compound	symmetry	system	measured	method	remark	result
TaC	F-43m	-	-	GGA-PBEsol	-	mean density of states in a window of roughly ±0.2 eV centred on E_F 0.362 states/eV per atom; average band velocity magnitude at E_F 6.941 10⁵ m/s
CHf₂N₃V₂	C2/m, no. 12	(010) surface plane, 6.1 Å film	-	DFT-LDA	-	mean density of states in a window of roughly ±0.2 eV centred on E_F 0.577 states/eV per atom
NbO₄Ti	I4̄m2, no. 119	(100) surface plane, 3.9 Å film	-	GGA-PBE	-	mean density of states in a window of roughly ±0.2 eV centred on E_F 0.444 states/eV per atom
Se₃Sn₂Te₃Zn₂	Cm, no. 8	-	-	PBE+D3(BJ)	-	mean density of states in a window of roughly ±0.2 eV centred on E_F 0.359 states/eV per atom
Pr	Fm3̄m, no. 225	-	Pr (α-dcph, P63/mmc): ordered moment 0.36 μB (for Pr)	GGA-PBEsol	-	mean density of states in a window of roughly ±0.2 eV centred on E_F 6.243 states/eV per atom; average band velocity magnitude at E_F 1.440 10⁵ m/s; spin polarisation in the vicinity of the Fermi level 68.95 %; maximum spin magnetic moment on a single atom 1.611 Bohr magnetons
Al	-	(0001) slab, about 12 Å thick	-	GGA-PBEsol	doubtful	mean density of states in a window of roughly ±0.2 eV centred on E_F 0.486 states/eV per atom
Al₂RhRu	-	(110) slab, about 10 Å thick, with Si for the outermost Al	-	vdW-DF-cx	-	mean density of states in a window of roughly ±0.2 eV centred on E_F 0.446 states/eV per atom
MnNi₂P₂Sc	Pmc2₁, no. 26	(010) surface plane, 13.7 Å film	-	GGA-PBE	-	mean density of states in a window of roughly ±0.2 eV centred on E_F 0.658 states/eV per atom; spin polarisation in the vicinity of the Fermi level -9.83 %; maximum spin magnetic moment on a single atom 3.004 Bohr magnetons
LaMnSi₂	Cmcm, no. 63	(001) surface plane, 4.0 Å film	-	GGA-PBEsol	-	mean density of states in a window of roughly ±0.2 eV centred on E_F 0.689 states/eV per atom; spin polarisation in the vicinity of the Fermi level -10.31 %; maximum spin magnetic moment on a single atom 2.918 Bohr magnetons
AgAu₂	Immm, no. 71	(010) surface plane, 6.1 Å film	-	PBE+D3(BJ)	-	mean density of states in a window of roughly ±0.2 eV centred on E_F 0.282 states/eV per atom
MoNbSe₄	Pmma, no. 51	2D sheet, 2 layers	-	DFT-LDA	-	mean density of states in a window of roughly ±0.2 eV centred on E_F 0.684 states/eV per atom
body-centered cubic Au	-	-	-	GGA-PBE	-	mean density of states in a window of roughly ±0.2 eV centred on E_F 0.278 states/eV per atom; average band velocity magnitude at E_F 14.18 10⁵ m/s
Hf3C2N	Immm	(001) surface, 19.4 Å film	-	GGA-PBE	-	mean density of states in a window of roughly ±0.2 eV centred on E_F 0.256 states/eV per atom
B32 CdLi	-	(111) surface plane, 11.5 Å film	-	BLYP	-	mean density of states in a window of roughly ±0.2 eV centred on E_F 0.459 states/eV per atom
LaMnAs	-	(100) film, about 8 Å thick (on the ordered crystal's own axes)	-	r²SCAN	-	mean density of states in a window of roughly ±0.2 eV centred on E_F 0.769 states/eV per atom; spin polarisation in the vicinity of the Fermi level -24.28 %; maximum spin magnetic moment on a single atom 2.636 Bohr magnetons
hcp Ni	P6₃/mmc, no. 194	-	Ni (fcc, Fm-3m): ordered moment 0.6 μB (for Ni, 0 K, neutron diffraction)	GGA-PBEsol	-	mean density of states in a window of roughly ±0.2 eV centred on E_F 1.998 states/eV per atom; average band velocity magnitude at E_F 1.970 10⁵ m/s; spin polarisation in the vicinity of the Fermi level -83.21 %; maximum spin magnetic moment on a single atom 0.643 Bohr magnetons
AsClTa	R3m, no. 160	2D sheet, 3 layers	-	revPBE	-	mean density of states in a window of roughly ±0.2 eV centred on E_F 0.497 states/eV per atom
Al₂CuRu	P4/mmm, no. 123	(110) surface plane, 4.3 Å film	-	BLYP	-	mean density of states in a window of roughly ±0.2 eV centred on E_F 0.604 states/eV per atom
CGe₃	P3m1, no. 156	-	-	GGA-PBEsol	-	mean density of states in a window of roughly ±0.2 eV centred on E_F 0.201 states/eV per atom
NZr	P6₃/mmc, no. 194	-	-	GGA-PBEsol	-	mean density of states in a window of roughly ±0.2 eV centred on E_F 0.343 states/eV per atom; average band velocity magnitude at E_F 5.690 10⁵ m/s
Heusler Co₂MnSi	-	(110) surface plane, 7.9 Å film	-	GGA-PBEsol	-	mean density of states in a window of roughly ±0.2 eV centred on E_F 0.697 states/eV per atom; spin polarisation in the vicinity of the Fermi level 17.98 %; maximum spin magnetic moment on a single atom 3.248 Bohr magnetons
Ag₃Ni	P4/mmm, no. 123	(110) surface plane, 4.0 Å film	-	GGA-PBEsol	doubtful	mean density of states in a window of roughly ±0.2 eV centred on E_F 1.069 states/eV per atom
NiSi₂	Fm3̄m, no. 225	-	-	r²SCAN	-	mean density of states in a window of roughly ±0.2 eV centred on E_F 0.272 states/eV per atom; average band velocity magnitude at E_F 6.781 10⁵ m/s
MgZr₃	Pm3̄m, no. 221	-	-	PW91	-	mean density of states in a window of roughly ±0.2 eV centred on E_F 1.013 states/eV per atom